{"compound": "Fe3PdNi12", "space_group": "P4/mmm", "method": "PBEsol", "density of states within about 0.4 eV of the Fermi level [states/eV per atom]": 0.997, "spin polarisation near the Fermi level [%]": -53.53, "largest spin moment on one atom [μB]": 2.833}
{"compound": "Au2ZnO4", "space_group": "I41/a, No. 88", "method": "rev-vdW-DF2", "remark": "doubtful: it includes the strain energy of another functional's geometry", "formation energy [eV/atom]": -0.6}
{"compound": "Sn2PtS6", "space_group": "P-3m1, No. 164", "method": "HSE06", "remark": "doubtful: it includes the strain energy of another functional's geometry", "formation energy [eV/atom]": -0.4}
{"compound": "Zr2Nb4TaMoGe4", "space_group": "I4mm, No. 107", "method": "N12", "formation energy [eV/atom]": -0.6}